Computed values

r2SCAN+D3(BJ) predicts that Sn4S5Te3 (space group P3m1) (remark: without LO-TO splitting) has a highest Γ-point phonon frequency of 325 cm⁻¹.
GGA-PBEsol gives trigonal RbCdInBr6 (space group No. 149) (at the lattice parameters of RbCdInCl6) (remark: without LO-TO splitting) a highest Γ-point phonon frequency of 210 cm⁻¹.
HSE06 hybrid DFT gives GdSnAl3 (space group I4mm) (on the lattice of GdGaAl3) (remark: without LO-TO splitting) a highest Γ-point phonon frequency of 416 cm⁻¹.
r2SCAN+rVV10 gives trigonal NbSTe (space group No. 156) (remark: without LO-TO splitting) a highest Γ-point phonon frequency of 342 cm⁻¹.